Calculated properties

Within r2SCAN, hexagonal InGaS3 (space group P6_1) is found to have an E_f of -0.80 eV per atom.
rhombohedral Ti6TaZn3Ga18 (space group R-3) was studied in r2SCAN, where its E_f equals -0.32 eV per atom.